DFT results

Pt2CuAl6 (P-3m1), at 2 GPa; r2SCAN; V/N 16 Å^3/atom
ordered PbS0.5Se0.5 (R-3m); PBEsol; bulk modulus K 57 GPa
ordered Hf0.5Ti0.5O2 (Pc), constrained to the HfZrO4 lattice; LDA+U; theoretical direct gap Eg,dir 3.108 eV
Co2NiSi6 (Immm), at 8 GPa; SCAN; theoretical electronic band gap 0.0 eV
Ba2O6PbSn (P4/mmm); PBE; a 4.274 Å; lattice parameter c 8.562 Å; density ρ 7.396 g cm⁻³; mean nearest-neighbor separation 2.285 Å
ordered GaTe0.25Se0.5S0.25 (P3m1); MACE-MPA-0+D3(BJ) (machine-learned potential); ΔEf -0.5 eV per atom
NaScBi2Sb2 (Amm2); r2SCAN (remark: doubtful); total DOS at the Fermi energy 0.428 states/eV per atom
MgTiO3 (magnesium titanate) (C2/m), +3% biaxial strain parallel to (001); PBEsol; strain energy 14.56 meV atom⁻¹; mean in-plane stress σ∥ (positive = tensile) 6.775 GPa
Br6CdPt (R-3m); PBE+D3(BJ); V/N 34 Å^3/atom
ordered Ge0.75Si0.25O2 (Cmmm), +1.5% biaxial strain parallel to (100); rigid-ion Morse (force field); strain energy 7.485 meV atom⁻¹; mean in-plane stress σ∥ (positive = tensile) 8.527 GPa
ordered Cd0.5Zn0.5S0.75Se0.25 (P3m1); PBE; V/N 24 Å^3/atom
ordered Sc0.5Al0.5N (R-3m), under 12 GPa; MACE-MPA-0+D3(BJ) (machine-learned potential); V/N 9 Å^3/atom
ordered Zn0.25Cd0.75S (Pm), P1-type order, 42% pairs of dissimilar atoms; PBEsol; energy relative to the ordered Cm structure -2.897 meV atom⁻¹
GeY2Sb2Te7 (P3m1), -3% biaxial strain in the (0001) plane; LDA; V/N 29 Å^3/atom
Cu9Eu2Mn3P7 (Pm); PBE+U; V/N 15 Å^3/atom
AlMgMo4 (C2/m), -1.2% biaxial strain parallel to (001); PBEsol; density of states within about 0.2 eV of the Fermi energy 0.773 states/eV per atom; strain energy 3.837 meV atom⁻¹; mean in-plane stress σ∥ (positive = tensile) -3.008 GPa